Simulation summary

HfTiW4 in F-43m by r²SCAN -> permittivity at 633 nm (ε1) 8.5, permittivity at 633 nm (ε2) 35
Al2Cu5GaZn in Cmc2_1 by r²SCAN -> states at the Fermi level per eV per atom of its element (Cu 3d) 0.086, states at the Fermi level per eV per atom of its element (Zn 3d) 0.009, states at the Fermi level per eV per atom of its element (Ga 4s) 0.13, states at the Fermi level per eV per atom of its element (Ga 4p) 0.37, states at the Fermi level per eV per atom of its element (Al 3p) 0.33